Simulation summary

mBEEF predicts that a neutral Y interstitial in Y4AuAl3 (P4/mmm) (32-atom cell) (remark: doubtful) has a density of states within about 0.4 eV of the Fermi level of 0.600 states/eV per atom.